Calculated properties

With rev-vdW-DF2, we obtain for Al(CH$_3$CH(CH$_2$)CH$_3$)I2 on the Al/Sc-terminated Al$_3$Sc(111) surface (remark: this method missed its lab check on binding energies; some starts fell apart, so it may be short-lived) a harmonic Gibbs free energy of adsorption at 10 Pa and 200 °C of -1.03 eV, a harmonic Gibbs free energy of adsorption at 10 Pa and 300 °C of -0.75 eV and a harmonic Gibbs free energy of adsorption at 10 Pa and 400 °C of -0.46 eV.
Calculations on Al(CH$_3$O)I$_2$(ads) on Al$_3$Ta(110) with Al termination with optB88-vdW//rev-vdW-DF2 (remark: the same calculation in rev-vdW-DF2 missed its lab check on binding energies) yield a harmonic Gibbs free energy of adsorption at 10 Pa and 200 °C of -1.61 eV, a harmonic Gibbs free energy of adsorption at 10 Pa and 300 °C of -1.31 eV and a harmonic Gibbs free energy of adsorption at 10 Pa and 400 °C of -1.02 eV.
Calculations on MoOI on the (110) surface of molybdenum with optB88-vdW//rev-vdW-DF2 (remark: the same calculation in rev-vdW-DF2 missed its lab check on binding energies) yield a harmonic Gibbs free energy of adsorption at 10 Pa and 200 °C of -4.93 eV, a harmonic Gibbs free energy of adsorption at 10 Pa and 300 °C of -4.63 eV and a harmonic Gibbs free energy of adsorption at 10 Pa and 400 °C of -4.33 eV.
Calculations on N$_2$ on the Si-terminated PtSi(011) surface (axes b < a < c) with r2SCAN+rVV10//rev-vdW-DF2 (remark: the same calculation in rev-vdW-DF2 missed its lab check on binding energies) yield a harmonic Gibbs free energy of adsorption at 10 Pa and 200 °C of 0.75 eV, a harmonic Gibbs free energy of adsorption at 10 Pa and 300 °C of 0.92 eV and a harmonic Gibbs free energy of adsorption at 10 Pa and 400 °C of 1.09 eV.
Calculations on C$_2$H$_4$ on the (10$\bar{1}$1) surface of ruthenium with RPBE//rev-vdW-DF2 (remark: the same calculation in rev-vdW-DF2 missed its lab check on binding energies) yield a harmonic Gibbs free energy of adsorption at 10 Pa and 200 °C of 0.42 eV, a harmonic Gibbs free energy of adsorption at 10 Pa and 300 °C of 0.67 eV and a harmonic Gibbs free energy of adsorption at 10 Pa and 400 °C of 0.92 eV.
With rev-vdW-DF2, we obtain for c-CH(CH$_2$CH$_3$)CH$_2$CH$_2$CH$_2$CH$_2$/Rh(111) (remark: this method missed its lab check on binding energies) a harmonic Gibbs free energy of adsorption at 10 Pa and 200 °C of 0.33 eV, a harmonic Gibbs free energy of adsorption at 10 Pa and 300 °C of 0.59 eV and a harmonic Gibbs free energy of adsorption at 10 Pa and 400 °C of 0.84 eV.
With RPBE//rev-vdW-DF2, we obtain for NO(ads) on Mo$_5$Si$_3$(110) with Si termination (remark: the same calculation in rev-vdW-DF2 missed its lab check on binding energies) a harmonic Gibbs free energy of adsorption at 10 Pa and 200 °C of -0.70 eV, a harmonic Gibbs free energy of adsorption at 10 Pa and 300 °C of -0.43 eV and a harmonic Gibbs free energy of adsorption at 10 Pa and 400 °C of -0.17 eV.
Calculations on TiF4 adsorbed on Si-terminated C49-TiSi2(021) (axes a < c < b) with optB88-vdW//rev-vdW-DF2 (remark: the same calculation in rev-vdW-DF2 missed its lab check on binding energies) yield a harmonic Gibbs free energy of adsorption at 10 Pa and 200 °C of 0.73 eV, a harmonic Gibbs free energy of adsorption at 10 Pa and 300 °C of 0.95 eV and a harmonic Gibbs free energy of adsorption at 10 Pa and 400 °C of 1.16 eV.
With r2SCAN+rVV10//rev-vdW-DF2, we obtain for Mo((CH3)3CN)2(N(CH3)2)2 adsorbed on Si-terminated tetragonal MoSi2(112) (remark: the same calculation in rev-vdW-DF2 missed its lab check on binding energies) a harmonic Gibbs free energy of adsorption at 10 Pa and 200 °C of -1.54 eV, a harmonic Gibbs free energy of adsorption at 10 Pa and 300 °C of -1.15 eV and a harmonic Gibbs free energy of adsorption at 10 Pa and 400 °C of -0.76 eV.
With r2SCAN+rVV10//rev-vdW-DF2, we obtain for SiH$_3$F adsorbed at the Ru/Si-terminated (110) face of CsCl-type RuSi (remark: the same calculation in rev-vdW-DF2 missed its lab check on binding energies; some starts fell apart, so it may be short-lived) a harmonic Gibbs free energy of adsorption at 10 Pa and 200 °C of -0.72 eV, a harmonic Gibbs free energy of adsorption at 10 Pa and 300 °C of -0.47 eV and a harmonic Gibbs free energy of adsorption at 10 Pa and 400 °C of -0.22 eV.
Calculations on PF$_3$ adsorbed on CoAl(110) exposing both Al and Co atoms with rev-vdW-DF2 (remark: this method missed its lab check on binding energies) yield a harmonic Gibbs free energy of adsorption at 10 Pa and 200 °C of -0.66 eV, a harmonic Gibbs free energy of adsorption at 10 Pa and 300 °C of -0.41 eV and a harmonic Gibbs free energy of adsorption at 10 Pa and 400 °C of -0.16 eV.
With RPBE//rev-vdW-DF2, we obtain for Al(N(CH3)2)2Cl adsorbed on Al-terminated γ-TiAl(110) (remark: the same calculation in rev-vdW-DF2 missed its lab check on binding energies) a harmonic Gibbs free energy of adsorption at 10 Pa and 200 °C of 0.18 eV, a harmonic Gibbs free energy of adsorption at 10 Pa and 300 °C of 0.50 eV and a harmonic Gibbs free energy of adsorption at 10 Pa and 400 °C of 0.82 eV.
With rev-vdW-DF2, we obtain for TiI3 adsorbed on Al-terminated Al3Ti(110) (remark: this method missed its lab check on binding energies) a harmonic Gibbs free energy of adsorption at 10 Pa and 200 °C of -1.63 eV, a harmonic Gibbs free energy of adsorption at 10 Pa and 300 °C of -1.35 eV and a harmonic Gibbs free energy of adsorption at 10 Pa and 400 °C of -1.07 eV.
With rev-vdW-DF2, we obtain for SiCl3CH3 adsorbed on Ni/Si-terminated NiSi(111) (remark: this method missed its lab check on binding energies) a harmonic Gibbs free energy of adsorption at 10 Pa and 200 °C of 0.76 eV, a harmonic Gibbs free energy of adsorption at 10 Pa and 300 °C of 1.00 eV and a harmonic Gibbs free energy of adsorption at 10 Pa and 400 °C of 1.23 eV.
Calculations on CH$_2$CNH(ads) on CoSi$_2$(111) with Si termination with RPBE//rev-vdW-DF2 (remark: the same calculation in rev-vdW-DF2 missed its lab check on binding energies) yield a harmonic Gibbs free energy of adsorption at 10 Pa and 200 °C of 0.10 eV, a harmonic Gibbs free energy of adsorption at 10 Pa and 300 °C of 0.39 eV and a harmonic Gibbs free energy of adsorption at 10 Pa and 400 °C of 0.67 eV.
With rev-vdW-DF2, we obtain for SiCl$_2$(ads) on TaSi$_2$(10$\bar{1}$2) with Si termination (remark: this method missed its lab check on binding energies) a harmonic Gibbs free energy of adsorption at 10 Pa and 200 °C of -0.71 eV, a harmonic Gibbs free energy of adsorption at 10 Pa and 300 °C of -0.46 eV and a harmonic Gibbs free energy of adsorption at 10 Pa and 400 °C of -0.21 eV.
With rev-vdW-DF2, we obtain for SiI$_3$OH(ads) on Mo$_3$Si(110) with Si termination (remark: this method missed its lab check on binding energies) a harmonic Gibbs free energy of adsorption at 10 Pa and 200 °C of -0.91 eV, a harmonic Gibbs free energy of adsorption at 10 Pa and 300 °C of -0.63 eV and a harmonic Gibbs free energy of adsorption at 10 Pa and 400 °C of -0.34 eV.
Calculations on the Si-terminated TiSi(210) slab with SiH$_4$ adsorbed (bulk axes b < c < a) with r2SCAN+rVV10//rev-vdW-DF2 (remark: the same calculation in rev-vdW-DF2 missed its lab check on binding energies) yield a harmonic Gibbs free energy of adsorption at 10 Pa and 200 °C of -0.01 eV, a harmonic Gibbs free energy of adsorption at 10 Pa and 300 °C of 0.23 eV and a harmonic Gibbs free energy of adsorption at 10 Pa and 400 °C of 0.47 eV.
Calculations on SiCl$_3$N(CH$_3$)$_2$(ads) on NbSi$_2$(10$\bar{1}$2) with Si termination with r2SCAN+rVV10//rev-vdW-DF2 (remark: the same calculation in rev-vdW-DF2 missed its lab check on binding energies) yield a harmonic Gibbs free energy of adsorption at 10 Pa and 200 °C of 0.65 eV, a harmonic Gibbs free energy of adsorption at 10 Pa and 300 °C of 0.92 eV and a harmonic Gibbs free energy of adsorption at 10 Pa and 400 °C of 1.19 eV.
Calculations on PH3 adsorbed on Al/Ir-terminated IrAl(110) with optB88-vdW//rev-vdW-DF2 (remark: the same calculation in rev-vdW-DF2 missed its lab check on binding energies) yield a harmonic Gibbs free energy of adsorption at 10 Pa and 200 °C of -0.52 eV, a harmonic Gibbs free energy of adsorption at 10 Pa and 300 °C of -0.29 eV and a harmonic Gibbs free energy of adsorption at 10 Pa and 400 °C of -0.07 eV.
Calculations on SiI$_2$ adsorbate on Ni-terminated δ-Ni$_2$Si(100) (lattice axes b < a < c) with RPBE//rev-vdW-DF2 (remark: the same calculation in rev-vdW-DF2 missed its lab check on binding energies; a bond is so stretched that an adsorbate may be little more than its pieces) yield a harmonic Gibbs free energy of adsorption at 10 Pa and 200 °C of -1.04 eV, a harmonic Gibbs free energy of adsorption at 10 Pa and 300 °C of -0.77 eV and a harmonic Gibbs free energy of adsorption at 10 Pa and 400 °C of -0.51 eV.
With RPBE//rev-vdW-DF2, we obtain for C$_2$H$_2$/t-WSi$_2$(112) (Si-terminated) (remark: the same calculation in rev-vdW-DF2 missed its lab check on binding energies) a harmonic Gibbs free energy of adsorption at 10 Pa and 200 °C of -0.29 eV, a harmonic Gibbs free energy of adsorption at 10 Pa and 300 °C of -0.02 eV and a harmonic Gibbs free energy of adsorption at 10 Pa and 400 °C of 0.24 eV.
Calculations on SiClI3 adsorbed on Si-terminated HfSi(210) (axes b < c < a) with RPBE//rev-vdW-DF2 (remark: the same calculation in rev-vdW-DF2 missed its lab check on binding energies; an adsorbate has partly split; a pose with a barely broken bond is lower; some starts fell apart, so it may be short-lived) yield a harmonic Gibbs free energy of adsorption at 10 Pa and 200 °C of 0.28 eV, a harmonic Gibbs free energy of adsorption at 10 Pa and 300 °C of 0.54 eV and a harmonic Gibbs free energy of adsorption at 10 Pa and 400 °C of 0.80 eV.
Calculations on N(CH$_3$)$_3$ on the (111) surface of copper with r2SCAN+rVV10//rev-vdW-DF2 (remark: the same calculation in rev-vdW-DF2 missed its lab check on binding energies) yield a harmonic Gibbs free energy of adsorption at 10 Pa and 200 °C of 0.20 eV, a harmonic Gibbs free energy of adsorption at 10 Pa and 300 °C of 0.44 eV and a harmonic Gibbs free energy of adsorption at 10 Pa and 400 °C of 0.69 eV.
With RPBE//rev-vdW-DF2, we obtain for adsorbed CH$_2$CO on the Si-terminated (011) surface of MnP-type RhSi (axis convention b < a < c) (remark: the same calculation in rev-vdW-DF2 missed its lab check on binding energies) a harmonic Gibbs free energy of adsorption at 10 Pa and 200 °C of 0.54 eV, a harmonic Gibbs free energy of adsorption at 10 Pa and 300 °C of 0.82 eV and a harmonic Gibbs free energy of adsorption at 10 Pa and 400 °C of 1.10 eV.
With rev-vdW-DF2, we obtain for CH$_2$CHCHCO on the (211) surface of iridium (remark: this method missed its lab check on binding energies) a harmonic Gibbs free energy of adsorption at 10 Pa and 200 °C of -2.12 eV, a harmonic Gibbs free energy of adsorption at 10 Pa and 300 °C of -1.83 eV and a harmonic Gibbs free energy of adsorption at 10 Pa and 400 °C of -1.54 eV.
Calculations on AlH2(hfac) adsorbed on Al-terminated θ-CuAl2(001) (hfac: hexafluoroacetylacetonate) with optB88-vdW//rev-vdW-DF2 (remark: the same calculation in rev-vdW-DF2 missed its lab check on binding energies) yield a harmonic Gibbs free energy of adsorption at 10 Pa and 200 °C of -1.46 eV, a harmonic Gibbs free energy of adsorption at 10 Pa and 300 °C of -1.14 eV and a harmonic Gibbs free energy of adsorption at 10 Pa and 400 °C of -0.83 eV.
Calculations on cyclo[CH2CH2CH2CH2CH2] adsorbed on Si-terminated IrSi(011) (axes b < a < c) with r2SCAN+rVV10//rev-vdW-DF2 (remark: the same calculation in rev-vdW-DF2 missed its lab check on binding energies) yield a harmonic Gibbs free energy of adsorption at 10 Pa and 200 °C of 0.60 eV, a harmonic Gibbs free energy of adsorption at 10 Pa and 300 °C of 0.83 eV and a harmonic Gibbs free energy of adsorption at 10 Pa and 400 °C of 1.06 eV.
With r2SCAN+rVV10//rev-vdW-DF2, we obtain for SiCl(CH3)3 adsorbed on W(110) (remark: the same calculation in rev-vdW-DF2 missed its lab check on binding energies) a harmonic Gibbs free energy of adsorption at 10 Pa and 200 °C of 0.39 eV, a harmonic Gibbs free energy of adsorption at 10 Pa and 300 °C of 0.62 eV and a harmonic Gibbs free energy of adsorption at 10 Pa and 400 °C of 0.85 eV.
With rev-vdW-DF2, we obtain for AlF$_3$ adsorbed on RhAl(110) exposing both Al and Rh atoms (remark: this method missed its lab check on binding energies) a harmonic Gibbs free energy of adsorption at 10 Pa and 200 °C of -0.74 eV, a harmonic Gibbs free energy of adsorption at 10 Pa and 300 °C of -0.49 eV and a harmonic Gibbs free energy of adsorption at 10 Pa and 400 °C of -0.23 eV.
Calculations on RuH2(PF3)4 adsorbed on Al-terminated RuAl(100) with rev-vdW-DF2 (remark: this method missed its lab check on binding energies; some starts fell apart, so it may be short-lived) yield a harmonic Gibbs free energy of adsorption at 10 Pa and 200 °C of 0.74 eV, a harmonic Gibbs free energy of adsorption at 10 Pa and 300 °C of 1.02 eV and a harmonic Gibbs free energy of adsorption at 10 Pa and 400 °C of 1.30 eV.